{"compound": "gallium zinc oxide (amorphous, 1 Ga per 2 Zn)", "system": "Zn atom (bonded to 4 O; 3.84 Å from the defect) at an O vacancy holding one H (charge -1; as H on metal; the missing O was bonded to 1 Ga and 2 Zn; nearest metals Zn at 1.3 Å, Zn at 2.0 Å, Ga at 2.7 Å, Ga at 3.2 Å and Ga at 3.4 Å)", "method": "LAK on r2SCAN geometries", "remark": "such values missed their lab check; a learned potential made the glass; metals trap two of the electrons, and in HSE06 such forms are almost never as stable as charge +1", "⁶⁷Zn quadrupolar coupling constant C_Q [MHz]": 27.2}
{"compound": "amorphous InGaZnO4 (cooled at 3 K/ps)", "system": "Zn atom (bonded to 5 O at 1.96 to 2.23 Å), defect-free, quenched sample 6", "method": "DFT-r2SCAN", "remark": "such values missed their lab check; a learned potential made the glass", "⁶⁷Zn quadrupolar coupling constant C_Q [MHz]": -14.6, "quadrupolar asymmetry": 0.41}
{"compound": "gallium zinc oxide (amorphous, 1 Ga per 5 Zn)", "system": "Zn atom (bonded to 3 O; to 4 O without the defect; 2.42 Å from the defect) at an O vacancy holding one H (charge +1; as H on metal; the missing O was bonded to 1 Ga and 2 Zn; nearest metals Ga at 1.8 Å, Zn at 1.9 Å, Zn at 2.4 Å, Zn at 3.3 Å and Zn at 3.6 Å)", "method": "HSE06 on r2SCAN geometries", "remark": "such values missed their lab check; a learned potential made the glass", "⁶⁷Zn quadrupolar coupling constant C_Q [MHz]": -62.9}
{"compound": "gallium zinc oxide (amorphous, 1 Ga per 1 Zn)", "system": "Zn atom (neighbours O at 1.92, 2.00 and 2.06 Å; H at 1.59 Å; nearest metal Ga at 2.83 Å; 1.59 Å from the defect) at an O vacancy holding two H (charge 0; as two H on metals; the missing O was bonded to 2 Ga and 1 Zn; nearest metals Ga at 1.8 Å, Ga at 1.9 Å, Zn at 2.4 Å, Zn at 2.6 Å and Ga at 3.4 Å)", "method": "HSE06 on r2SCAN geometries", "remark": "such values missed their lab check; a learned potential made the glass; includes a lasting rearrangement of the glass", "⁶⁷Zn quadrupolar coupling constant C_Q [MHz]": 22.6, "quadrupolar asymmetry": 0.17}
{"compound": "amorphous Ga-Zn oxide (Ga:Zn = 2:1)", "system": "Zn atom (bonded to 4 O; 3.73 Å from the defect) at an O vacancy with one H 2.3 Å away (charge -1; as H on metal; the missing O was bonded to 2 Ga and 1 Zn; the metals nearest to the vacant site are Zn at 1.2 Å, Ga at 1.7 Å, Ga at 2.5 Å, Ga at 3.0 Å and Ga at 3.1 Å)", "method": "DFT-r2SCAN", "remark": "such values missed their lab check; a learned potential made the glass; metals trap two of the electrons", "⁶⁷Zn quadrupolar coupling constant C_Q [MHz]": 24.3, "quadrupolar asymmetry": 0.82}
{"compound": "indium zinc oxide (amorphous, 1 In per 5 Zn)", "system": "Zn atom (bonded to 4 O; 2.40 Å from the defect) at interstitial H (charge +1; as a hydroxyl; nearest metals Zn at 2.2 Å, Zn at 2.3 Å, Zn at 2.4 Å, Zn at 2.5 Å and Zn at 2.6 Å)", "method": "DFT-r2SCAN", "remark": "such values missed their lab check; a learned potential made the glass", "⁶⁷Zn quadrupolar coupling constant C_Q [MHz]": -19.1, "quadrupolar asymmetry": 0.50}
{"compound": "indium zinc oxide (amorphous, 2 In per 1 Zn)", "system": "Zn atom (bonded to 4 O at 1.92 to 2.02 Å), defect-free, quenched sample 5", "method": "HSE06 on r2SCAN geometries", "remark": "such values missed their lab check; a learned potential made the glass", "⁶⁷Zn quadrupolar coupling constant C_Q [MHz]": 16.8}
{"compound": "indium zinc oxide (amorphous, 1 In per 3 Zn)", "system": "Zn atom (bonded to 4 O at 1.92 to 2.04 Å) (the higher in coupling of 2 such), defect-free, quenched sample 7", "method": "DFT-r2SCAN", "remark": "such values missed their lab check; a learned potential made the glass", "⁶⁷Zn quadrupolar coupling constant C_Q [MHz]": -18.4, "quadrupolar asymmetry": 0.82}
{"compound": "indium zinc oxide (amorphous, 1 In per 2 Zn)", "system": "Zn atom (bonded to 4 O at 1.93 to 2.09 Å) (the higher in coupling of 2 such), defect-free, quenched sample 4", "method": "DFT-r2SCAN", "remark": "such values missed their lab check; a learned potential made the glass", "⁶⁷Zn quadrupolar coupling constant C_Q [MHz]": 24.5, "quadrupolar asymmetry": 0.45}
{"compound": "amorphous indium gallium zinc oxide with an atomic ratio of In:Ga:Zn = 1:3:6", "system": "Zn atom (bonded to 4 O; 3.19 Å from the defect) at an O vacancy holding two H (charge +2; as one H on metal and a hydroxyl; the missing O was bonded to 1 Ga and 3 Zn; nearest metals Ga at 1.6 Å, Zn at 2.1 Å, Zn at 2.1 Å, Zn at 2.6 Å and In at 3.4 Å)", "method": "LAK on r2SCAN geometries", "remark": "such values missed their lab check; a learned potential made the glass", "⁶⁷Zn quadrupolar coupling constant C_Q [MHz]": 31.0}
{"compound": "amorphous In-Ga-Zn oxide (In:Ga:Zn = 2:3:1)", "system": "Zn atom (bonded to 4 O; 3.25 Å from the defect) at an O vacancy holding one H (charge +1; as H on metal; the missing O was bonded to 3 In; nearest metals In at 2.0 Å, In at 2.1 Å, In at 2.4 Å, Ga at 3.1 Å and Zn at 3.3 Å)", "method": "HSE06 on r2SCAN geometries", "remark": "such values missed their lab check; a learned potential made the glass", "⁶⁷Zn quadrupolar coupling constant C_Q [MHz]": 26.7}